Calculated properties

Calculations on KErW2O8 (potassium erbium double tungstate) (C2/c, #15) with DFT-HSE06 (remark: 4f levels left out) yield a calculated least direct gap of 5.15 eV and a calculated band gap with spin-orbit coupling of 5.08 eV.
Calculations on Ta4AlGe (I422) with DFT-r2SCAN yield a bulk modulus of 204 GPa.
Calculations on a (101)-oriented surface of L10 CoPt with r2SCAN+rVV10 yield a surface energy of 2.21 J/m².
With the study of doping limits (r2SCAN, against HSE06's band edges), we obtain for Ga1 Si1 Tc1 (P4/nmm, #129) a n-type doping limit below the conduction-band bottom of -0.01 eV, a p-type doping limit above the valence-band top of 0.02 eV and a higher doping limit of 0.02 eV.
With the study of adsorption in HSE06+D4 (starting from r2SCAN's structures), we obtain for a (001)-oriented surface of Ba1 Cd1 O2 (Pnma, #62) an adsorption energy of F by HSE06+D4 of 0.448 eV.
With DFT-HSE06, we obtain for Cs2 Ge3 O9 Sn1 (P63/m, #176) an energy of formation of -1.80 eV per atom.
With r2SCAN+rVV10, we obtain for Bi3 Ge3 Y10 (P-62m, #189) (remark: the magnetic order is undecided) a net moment of 0.07 μB per atom.
With DFT-r2SCAN, we obtain for Ge2 Ir1 O48 Si21 (C2, #5) a volume of 12.8 Å³ per atom.
With r2SCAN+rVV10, we obtain for Na2 Sc3 Te6 (C2/m, #12) (non-spin-polarized) a volume of 30.1 Å³ per atom.
Calculations on Bi4 Sb2 Se3 (P-3m1, #164) with HSE06+D3 yield a calculated least direct gap of 0.76 eV, a calculated band gap with spin-orbit coupling of 0.00 eV, a density of 8.57 g/cm³ and an energy above competing phases of 57 meV/atom.
With DFT-r2SCAN, we obtain for a (105)-oriented surface of Ni2 Pr1 Si2 (I4/mmm, #139) (non-spin-polarized) a work function of 3.63 eV.
Calculations on bcc chromium metal with DFT-r2SCAN yield a shear modulus of 122 GPa and a Young's modulus of 266 GPa. As measured, it has a shear modulus of 115.4 GPa and a Young's modulus of 279 GPa (bcc).